An O atom (bonded to 2 In and 1 Ga; 3.55 Å from the defect) at an O vacancy holding one H (charge +1; as H on metal; the missing O was bonded to 4 In; nearest metals In at 2.2 Å, In at 2.3 Å, In at 2.5 Å, In at 2.5 Å and Ga at 3.5 Å) in low-density amorphous InGaZnO₄ (5.53 g/cm³) was studied in r²SCAN (remark: not checked against measurements; a learned potential made the glass; without the cell's charged background, about 0.2 eV higher per unit of positive charge; with the core hole its sign may differ), where its initial-state O 1s binding-energy shift (relative to its element's mean in the defect-free film) equals 0.50 eV and its initial-state O 1s binding-energy shift (relative to the same atom without the defect) equals 0.11 eV.
The reaction O-H* + Ru(tmm)(CO)3 → O-Ru(CO)3(tmm·H)* (Ru(tmm)(CO)3 = tricarbonyl(trimethylenemethane)ruthenium) at a full inhibitor layer of butanoic acid (bound by nPrCOOH + OH* → C4H7O2* + H2O; 3.4 per nm²) on amorphous SiO₂ with 4.1×10¹⁴ OH/cm² (1.45 nm² cell) was studied in r2SCAN+rVV10 (remark: an unconfirmed saddle; one patch of a glass that a learned potential made; the slab has a lower form), where its reacting H-C distance at the transition state equals 1.25 Å, its reacting Ru-O distance at the transition state equals 3.49 Å, its reacting O-H distance at the transition state equals 1.59 Å and its reacting Ru-C distance at the transition state equals 2.50 Å.
Within harmonic transition-state theory on r2SCAN+rVV10//rev-vdW-DF2, the elementary step CHCH₂CH₂C* + * → CCH₂CH₂C* + H* on Ru(0001) (remark: the same calculation in rev-vdW-DF2 missed its lab check on barriers) is found to have a log10 of the forward rate constant in s⁻¹ (200 °C) of 12.6, a log10 of the forward rate constant in s⁻¹ (300 °C) of 12.7, a log10 of the forward rate constant in s⁻¹ (400 °C) of 12.8 and a log10 of the backward rate constant in s⁻¹ (300 °C, per site at unit coverages) of 7.9.